At the GGA-PBEsol level, N at the Σ5 (001) twist grain boundary in fcc Ir (one solute atom per 0.74 nm²) (remark: the same calculation in r2SCAN missed its lab check) shows an impurity segregation energy at the preferred site with respect to an interstitial position in bulk Ir (negative = exothermic) of -0.99 eV.
At the GGA-PBEsol level, B at the coincidence interface of Ir(111) with Ta-terminated WC-type TaN(0001) (one solute atom per 1.02 nm², matched at 16:13 surface cells, rotated by 13.9°, TaN strained by 2.7% and 2.7%) (remark: not checked against measurements; an idealized interface, with no sites tried inside the TaN) shows an impurity segregation energy at the preferred site with respect to an interstitial position in bulk Ir (negative = exothermic) of -1.04 eV.